Simulation summary

HSE06-D3(BJ)//r2SCAN+rVV10 gives the reaction O-SiMe2(NMe2)* + NH2 → O-SiMe2(NMeCH2)* + NH3 (hydrogen abstraction by a radical; following O-H* + SiMe2(NMe2)2 → O-SiMe2(NMe2)* + HNMe2; the grafted Si is bonded to one O of the surface) on α-cristobalite SiO<sub>2</sub>(101) surface with a single-silanol density of 4.9 nm⁻² (1.63 nm² cell) (remark: not checked against measurements; depends on whether the radical takes a hydrogen bond) an activation energy from the adsorbed state of 0.14 eV, a transition-state energy relative to the separated reactants of 0.04 eV, an E<sub>b</sub>,rev referenced to the adsorbed products of 0.84 eV and an overall energy barrier including desorption (largest rise from any state to a later one) of 0.17 eV.
HSE06-D3(BJ)//r2SCAN+rVV10 predicts that the reaction Si2H5* → SiH* + SiH4(g) (elimination from an adsorbed fragment; the group's SiH3 leaves with one of its own H atoms) at the two atoms of one dimer (Si-Si2H5 and Si-H) on otherwise H-covered Si(001)-2×1 (2.36 nm² cell) (remark: not checked against measurements) has an activation energy of 1.79 eV, an E<sub>b</sub>,rev referenced to the adsorbed products of 0.04 eV and an overall energy barrier including desorption (largest rise from any state to a later one) of 2.08 eV.